First-principles data

According to ωB97M-V/SMD//B3LYP-D4, scission of the Ge–O linkage in Ge(GeH3)(OH)2–OGeH3 (cluster representing the native oxide on Ge) by HCl in water (3 more waters included explicitly, 1 mol dm⁻³ etchant with its components already associated, proceeds associatively) (remark: this method missed its lab check) has an E_el(reactant complex) − E_el(separated reactants) of -56.6 kJ mol⁻¹, an E_elec rel. to isolated reactants (TS1, Ge-Cl formation/H transfer) of -36.4 kJ mol⁻¹, an electronic energy ΔE of the addition intermediate referenced to the free reactants of -52.0 kJ mol⁻¹, an electronic energy of the germanium–oxygen bond cleavage transition state (TS2) referenced to the infinitely separated reactants of -43.2 kJ mol⁻¹ and an electronic energy ΔE of the product complex referenced to the free reactants of -52.3 kJ mol⁻¹. At the ωB97M-V/SMD//B3LYP-D4 level, rupture of the silicon–carbon bond of the low-k organosilicate model compound Si(OSiH3)2(OH)-CH3 by the NH2O⁻ anion in an aqueous medium (3 extra explicit H2O, [etchant] = 1 M, associative pathway) (remark: this method missed its lab check) shows an E_el(reactant complex) − E_el(separated reactants) of -85.5 kJ mol⁻¹, an electronic energy of the first transition state relative to the separated reactants (2 Si-O bonds form and H transfer) of 26.8 kJ/mol, an electronic energy ΔE of the addition intermediate referenced to the free reactants of -23.6 kJ mol⁻¹, a ΔE(TS2, Si–C cleavage + H transfer) vs. separated reactants of 52.5 kJ mol⁻¹ and an electronic energy ΔE of the product complex referenced to the free reactants of -154.9 kJ mol⁻¹. According to ωB97M-V/SMD//B3LYP-D4, the aqueous Si(OH)F2-OSiH3 + HF reaction (Si–O cleavage, SiO2 cluster model) (1 further explicit water, etchant at 1 mol/L, associative path) (remark: this method missed its lab check) has an E_el(reactant complex) − E_el(separated reactants) of -22.0 kJ mol⁻¹, an E_elec rel. to isolated reactants (TS1, Si-F formation/H transfer) of -10.2 kJ mol⁻¹, an electronic energy of intermediate 1 (adduct) referenced to the infinitely separated reactants of -17.6 kJ mol⁻¹, a ΔE(TS2, H transfer) relative to separated reactants of -12.3 kJ mol⁻¹, an electronic energy ΔE of intermediate 2 (adduct) referenced to the free reactants of -40.8 kJ mol⁻¹ and a ΔE_el for separated reactants → TS3 (2 H transferred) of -6.4 kJ mol⁻¹. At the ωB97M-V/SMD//B3LYP-D4 level, the aqueous cleavage of the Si-O bond of Si(OH)2-O in the ring Si(OH)2O(SiH2O)4 (a cluster model of SiO2) by H2PO4⁻ (3 extra explicit H2O, [etchant] = 1 M, associative pathway) (remark: this method missed its lab check) shows an E_el(reactant complex) − E_el(separated reactants) of -56.1 kJ mol⁻¹, an electronic energy ΔE of the first TS (formation of the silicon-oxygen bond) with the isolated reactants as zero of -39.8 kJ mol⁻¹, an electronic energy ΔE of the addition intermediate referenced to the free reactants of -41.7 kJ mol⁻¹, a ΔE(TS2, Si–O cleavage + H transfer) vs. separated reactants of -17.3 kJ mol⁻¹ and an electronic energy ΔE of the product complex referenced to the free reactants of -61.6 kJ mol⁻¹. According to ωB97M-V/SMD//B3LYP-D4, rupture of the silicon–carbon bond of the low-k organosilicate model compound Si(OH)3-CH3 by the OH⁻ anion in an aqueous medium (1 further explicit water, etchant at 1 mol/L, associative path) (remark: this method missed its lab check; with so few waters the separated reactants lie too high, so the etchant seems too reactive) has an E_el(reactant complex) − E_el(separated reactants) of -72.2 kJ mol⁻¹, an E_elec rel. to isolated reactants (TS1, Si-O formation/H transfer) of -26.4 kJ mol⁻¹, an electronic energy ΔE of the addition intermediate referenced to the free reactants of -48.7 kJ mol⁻¹, an electronic energy change from the separated reactants to the second transition state, in which the Si–C bond is cleaved and 2 H transfers take place of 45.1 kJ mol⁻¹ and an electronic energy ΔE of the product complex referenced to the free reactants of -157.5 kJ mol⁻¹. According to ωB97M-V/SMD//B3LYP-D4, the reaction Ge(GeH3)(OH)2-GeH3 + OH⁻ (Ge-Ge cleavage, aqueous, Ge cluster model) (1 further explicit water, etchant at 1 mol/L, associative path) (remark: this method missed its lab check; with so few waters the separated reactants lie too high, so the etchant seems too reactive) has an E_el(reactant complex) − E_el(separated reactants) of -53.8 kJ mol⁻¹, an E_elec rel. to isolated reactants (TS1, Ge-O formation/H transfer) of -29.6 kJ mol⁻¹, an electronic energy of intermediate 1 (adduct) referenced to the infinitely separated reactants of -50.3 kJ mol⁻¹, an E_elec of the Ge–Ge cleavage transition state TS2 relative to the sum of the isolated reactant energies of -20.7 kJ mol⁻¹, a relative electronic energy of the second intermediate (bond cleaved, new group at the center, separated reactants set to zero) of -33.2 kJ mol⁻¹ and an electronic energy change from the separated reactants to transition state 3 (hydrogen transfer) of 13.3 kJ mol⁻¹. At the ωB97M-V/SMD//B3LYP-D4 level, the reaction GeH(OH)2-GeH3 + NH2O⁻ (Ge-Ge cleavage, aqueous, Ge cluster model) (3 extra explicit H2O, [etchant] = 1 M, associative pathway) (remark: this method missed its lab check) shows an E_el(reactant complex) − E_el(separated reactants) of -61.1 kJ mol⁻¹, an electronic energy of intermediate 1 (adduct) referenced to the infinitely separated reactants of -59.1 kJ mol⁻¹, an E_elec of the Ge–Ge cleavage transition state TS2 relative to the sum of the isolated reactant energies of 2.3 kJ mol⁻¹, a relative electronic energy of the second intermediate (bond cleaved, new group at the center, separated reactants set to zero) of -14.4 kJ mol⁻¹, an electronic energy change from the separated reactants to transition state 3 (hydrogen transfer) of 16.9 kJ mol⁻¹ and an electronic energy ΔE of the product complex referenced to the free reactants of -59.0 kJ mol⁻¹. According to ωB97M-V/SMD//B3LYP-D4, the cleavage of the Si–Ge bond by aqueous F⁻ in the SiH2(GeH3)-GeH3 cluster model of SiGe (2 extra explicit H2O, [etchant] = 1 M, associative pathway) (remark: this method missed its lab check) has an E_el(reactant complex) − E_el(separated reactants) of -18.2 kJ mol⁻¹, an electronic energy ΔE of the first TS (formation of the silicon-fluorine bond) with the isolated reactants as zero of 1.6 kJ mol⁻¹, an electronic energy of intermediate 1 (adduct) referenced to the infinitely separated reactants of -20.6 kJ mol⁻¹, a relative electronic energy of the second intermediate (bond cleaved, new group at the center, separated reactants set to zero) of -1.8 kJ mol⁻¹, an electronic energy of the third intermediate relative to the separated reactants, with the bond broken and a new group on the center of -0.8 kJ mol⁻¹ and a ΔE_elec of hydrogen-transfer TS4 relative to infinitely separated reactants of 22.0 kJ mol⁻¹. According to ωB97M-V/SMD//B3LYP-D4, oxidation of the Ge-Ge bond of cluster-model germanium, GeH(GeH3)(OH)-GeH3, by H2O2 with added HCl in water (3 additional explicit water molecules, 1 M preassociated etchant, stepwise oxidation) (remark: this method missed its lab check) has an E_el(reactant complex) − E_el(separated reactants) of -55.9 kJ mol⁻¹, an electronic energy of intermediate 1 (adduct) referenced to the infinitely separated reactants of -50.4 kJ mol⁻¹, a ΔE(TS2, H transfer) relative to separated reactants of -17.5 kJ mol⁻¹, an electronic energy ΔE of intermediate 2 (adduct) referenced to the free reactants of -17.8 kJ mol⁻¹, an electronic energy of the third transition state relative to the separated reactants (2 Ge-O bonds form, Ge-Ge breaks, O-O breaks and H transfer) of 72.2 kJ/mol and an electronic energy ΔE of the product complex referenced to the free reactants of -428.1 kJ mol⁻¹. At the ωB97M-V/SMD//B3LYP-D4 level, the aqueous cleavage of the Ge-O bond of Ge(OH)3-OSiH3 (a cluster model of SiGe's oxide) by H3PO4 (no further explicit waters, etchant at 1 mol/L, associative path) (remark: this method missed its lab check) shows an E_el(reactant complex) − E_el(separated reactants) of -48.2 kJ mol⁻¹, an E_elec rel. to isolated reactants (TS1, Ge-O formation/H transfer) of -14.0 kJ mol⁻¹, an electronic energy ΔE of the addition intermediate referenced to the free reactants of -32.5 kJ mol⁻¹, an electronic energy of the germanium–oxygen bond cleavage transition state (TS2) referenced to the infinitely separated reactants of -20.4 kJ mol⁻¹ and an electronic energy ΔE of the product complex referenced to the free reactants of -37.5 kJ mol⁻¹. According to ωB97M-V/SMD//B3LYP-D4, the aqueous cleavage of the Si-O bond of Si(OH)3-OGe(OH)3 (a cluster model of SiGe's oxide) by H3PO4 with H3O⁺ (3 further explicit waters, etchant at 1 mol/L, its parts already together, associative path) (remark: this method missed its lab check) has an E_el(reactant complex) − E_el(separated reactants) of -61.0 kJ mol⁻¹, an electronic energy ΔE of the first TS (formation of the silicon-oxygen bond) with the isolated reactants as zero of -40.1 kJ mol⁻¹, an electronic energy of intermediate 1 (adduct) referenced to the infinitely separated reactants of -42.1 kJ mol⁻¹, a ΔE(TS2, H transfer) relative to separated reactants of -17.0 kJ mol⁻¹, an electronic energy ΔE of intermediate 2 (adduct) referenced to the free reactants of -24.1 kJ mol⁻¹ and an electronic energy change from the separated reactants to transition state 3 (Si-O bond dissociation) of -24.4 kJ mol⁻¹. According to ωB97M-V/SMD//B3LYP-D4, the Ge(GeH3)(OH)F-GeH3 + CH3COOOH reaction (aqueous Ge-Ge oxidation, cluster model of Ge) (1 M etchant, +3 explicit H2O, multi-step oxidation) (remark: this method missed its lab check) has an E_el(reactant complex) − E_el(separated reactants) of -44.5 kJ mol⁻¹, an E_el(TS1) − E_el(separated reactants) for Ge–O bond formation with 3 H transfers of -3.4 kJ mol⁻¹, an electronic energy ΔE of the addition intermediate referenced to the free reactants of -19.9 kJ mol⁻¹ and an electronic energy ΔE of the product complex referenced to the free reactants of -427.4 kJ mol⁻¹. At the ωB97M-V/SMD//B3LYP-D4 level, the aqueous cleavage of the Si-Si bond of SiH(OSiH3)(SiH3)-SiH3 (a cluster model of silicon's native oxide) by HF with H3O⁺ (3 more waters included explicitly, 1 mol dm⁻³ etchant with its components already associated, proceeds directly with no adduct) (remark: this method missed its lab check) shows an E_el(reactant complex) − E_el(separated reactants) of -30.9 kJ mol⁻¹, an electronic energy of the transition state relative to the separated reactants (Si-F forms, Si-Si breaks and 4 H transfers) of 49.5 kJ/mol and an electronic energy ΔE of the product complex referenced to the free reactants of -141.7 kJ mol⁻¹. At the ωB97M-V/SMD//B3LYP-D4 level, the aqueous cleavage of the Si-O bond of Si(OH)3-OH by water (helped by H3PO4) (3 further explicit waters, etchant at 1 mol/L, associative path) (remark: this method missed its lab check) shows an E_el(reactant complex) − E_el(separated reactants) of -52.0 kJ mol⁻¹. According to ωB97M-V/SMD//B3LYP-D4, Si-Br scission by OH⁻ (aq., Si(SiH3)3-Br cluster for post-halogen-etch Si) (6 additional explicit water molecules, 1 M etchant, direct pathway without adduct formation) (remark: this method missed its lab check) has an E_el(reactant complex) − E_el(separated reactants) of -30.1 kJ mol⁻¹ and an electronic energy ΔE of the product complex referenced to the free reactants of -148.0 kJ mol⁻¹. At the ωB97M-V/SMD//B3LYP-D4 level, the reaction in water of the OH⁻ anion with the silicon nitride model compound Si(OH)3-NHSiH3 to break the Si–N bond (2 extra explicit H2O, [etchant] = 1 M, associative pathway) (remark: this method missed its lab check) shows an E_el(reactant complex) − E_el(separated reactants) of -82.2 kJ mol⁻¹, an electronic energy ΔE of the first TS (formation of the silicon-oxygen bond) with the isolated reactants as zero of -32.6 kJ mol⁻¹, an electronic energy of intermediate 1 (adduct) referenced to the infinitely separated reactants of -76.5 kJ mol⁻¹, a ΔE(TS2, H transfer) relative to separated reactants of -30.8 kJ mol⁻¹, an electronic energy ΔE of intermediate 2 (adduct) referenced to the free reactants of -46.7 kJ mol⁻¹ and an E_elec of the Si–N cleavage/H-transfer transition state TS3 relative to the sum of the isolated reactant energies of -35.4 kJ mol⁻¹. According to ωB97M-V/SMD//B3LYP-D4, the aqueous cleavage of the Si-H bond of SiH(GeH3)(OH)-H (a cluster model of SiGe) by HF (3 further explicit waters, etchant at 1 mol/L, associative path) (remark: this method missed its lab check) has an E_el(reactant complex) − E_el(separated reactants) of -29.8 kJ mol⁻¹, an E_el(TS1) − E_el(separated reactants) for Si–F bond formation with 2 H transfers of 0.8 kJ mol⁻¹, an electronic energy ΔE of the addition intermediate referenced to the free reactants of -4.7 kJ mol⁻¹, an electronic energy of the second transition state (Si–H bond breaking with hydrogen transfer) with respect to the isolated reactants of 21.2 kJ mol⁻¹ and an electronic energy ΔE of the product complex referenced to the free reactants of -107.6 kJ mol⁻¹. According to ωB97M-V/SMD//B3LYP-D4, the aqueous cleavage of the Si-O bond of Si(OH)3-OPO(OH)2 (a cluster model of phosphosilicate glass) by two HF (3 more waters included explicitly, 1 mol dm⁻³ etchant with its components already associated, proceeds associatively) (remark: this method missed its lab check) has an E_el(reactant complex) − E_el(separated reactants) of -67.8 kJ mol⁻¹, an E_elec rel. to isolated reactants (TS1, Si-F formation/H transfer) of -44.0 kJ mol⁻¹, an electronic energy ΔE of the addition intermediate referenced to the free reactants of -95.7 kJ mol⁻¹, an electronic energy of the silicon–oxygen bond cleavage transition state (TS2) referenced to the infinitely separated reactants of -73.7 kJ mol⁻¹ and an electronic energy ΔE of the product complex referenced to the free reactants of -96.8 kJ mol⁻¹. According to ωB97M-V/SMD//B3LYP-D4, aqueous Si–N cleavage of the Si(NHSiH3)F2-NHSiH3 cluster model of SiN_x with water as the reactant and NH3 as the promoter (3 extra explicit H2O, [etchant] = 1 M, associative pathway) (remark: this method missed its lab check) has an E_el(reactant complex) − E_el(separated reactants) of -31.5 kJ mol⁻¹, an E_elec rel. to isolated reactants (TS1, Si-O formation/H transfer) of -24.9 kJ mol⁻¹, an electronic energy of intermediate 1 (adduct) referenced to the infinitely separated reactants of -97.0 kJ mol⁻¹, a ΔE(TS2, H transfer) relative to separated reactants of -53.5 kJ mol⁻¹, an electronic energy ΔE of intermediate 2 (adduct) referenced to the free reactants of -72.3 kJ mol⁻¹ and an electronic energy change from the separated reactants to transition state 3 (hydrogen transfer) of -53.4 kJ mol⁻¹. According to ωB97M-V/SMD//B3LYP-D4, the aqueous cleavage of the Si-H bond of SiF3-H by water (helped by NH3) (3 further explicit waters, etchant at 1 mol/L, associative path) (remark: this method missed its lab check) has an E_el(reactant complex) − E_el(separated reactants) of -19.4 kJ mol⁻¹, an electronic energy of intermediate 1 (adduct) referenced to the infinitely separated reactants of -112.2 kJ mol⁻¹, an electronic energy of the second transition state (formation of the Si–O bond) with respect to the isolated reactants of -74.3 kJ mol⁻¹, an electronic energy ΔE of intermediate 2 (adduct) referenced to the free reactants of -83.8 kJ mol⁻¹, an electronic energy of the third transition state relative to the separated reactants (Si-H breaks and 3 H transfers) of -13.4 kJ/mol and an electronic energy ΔE of the product complex referenced to the free reactants of -171.8 kJ mol⁻¹. At the ωB97M-V/SMD//B3LYP-D4 level, the rupture of the Sc–O linkage of Sc(OH)2(H2O)–OSi(OH)3 (a molecular model of scandium silicate) on reaction with HF in water (3 extra explicit H2O, [etchant] = 1 M, incoming ligand coordinates to the metal first) (remark: this method missed its lab check; includes the metal's uptake of water; the metal may hold too few waters; forms with a further bridge, which can be much lower, were left out) shows an E_el(reactant complex) − E_el(separated reactants) of -152.9 kJ mol⁻¹, an electronic energy ΔE of the first TS (formation of the scandium-fluorine bond) with the isolated reactants as zero of -125.7 kJ mol⁻¹, an electronic energy of the uncleaved intermediate with a new non-water group attached to the metal, relative to the sum of the isolated reactant energies of -179.0 kJ mol⁻¹, an electronic energy of the scandium–oxygen bond cleavage transition state (TS2) referenced to the infinitely separated reactants of -125.0 kJ mol⁻¹ and an electronic energy ΔE of the product complex referenced to the free reactants of -152.3 kJ mol⁻¹. At the ωB97M-V/SMD//B3LYP-D4 level, the Si-N bond-breaking reaction in wet etching of silicon nitride by aqueous HF plus H3O⁺ (cluster model SiF3-NHSi(NH2)3) (3 more waters included explicitly, 1 mol dm⁻³ etchant with its components already associated, proceeds associatively) (remark: this method missed its lab check) shows an E_el(reactant complex) − E_el(separated reactants) of -94.2 kJ mol⁻¹, an E_el(TS1) − E_el(separated reactants) for Si–F bond formation with 2 H transfers of -90.5 kJ mol⁻¹, an electronic energy of intermediate 1 (adduct) referenced to the infinitely separated reactants of -161.1 kJ mol⁻¹, a ΔE(TS2, H transfer) relative to separated reactants of -110.3 kJ mol⁻¹, an electronic energy ΔE of intermediate 2 (adduct) referenced to the free reactants of -140.0 kJ mol⁻¹ and a TS3 electronic energy referenced to the free reactants (Si-O bond-forming step) of -130.3 kJ mol⁻¹. According to ωB97M-V/SMD//B3LYP-D4, aqueous Ge-Si scission with NH2O⁻ as the etching species (GeH(OH)2-SiH3 cluster for SiGe) (3 extra explicit H2O, [etchant] = 1 M, associative pathway) (remark: this method missed its lab check) has an E_el(reactant complex) − E_el(separated reactants) of -63.2 kJ mol⁻¹, an E_elec rel. to isolated reactants (TS1, Ge-O formation/H transfer) of -36.8 kJ mol⁻¹, an electronic energy of intermediate 1 (adduct) referenced to the infinitely separated reactants of -65.6 kJ mol⁻¹, an electronic energy of the germanium–silicon bond cleavage transition state (TS2) referenced to the infinitely separated reactants of 21.2 kJ mol⁻¹, a relative electronic energy of the second intermediate (bond cleaved, new group at the center, separated reactants set to zero) of 6.7 kJ mol⁻¹ and an electronic energy change from the separated reactants to transition state 3 (hydrogen transfer) of 25.7 kJ mol⁻¹. According to ωB97M-V/SMD//B3LYP-D4, the oxidation of the Ge–Ge bond in the germanium cluster model GeH2(GeH3)–GeH3 by HO2⁻ in aqueous solution (microsolvated by 2 additional waters, 1 mol/L etchant, concerted oxidation) (remark: this method missed its lab check) has an E_el(reactant complex) − E_el(separated reactants) of -25.7 kJ mol⁻¹, an electronic energy of the transition state relative to the separated reactants (2 Ge-O bonds form, Ge-Ge breaks, O-O breaks and H transfer) of 67.6 kJ/mol and an electronic energy ΔE of the product complex referenced to the free reactants of -370.7 kJ mol⁻¹.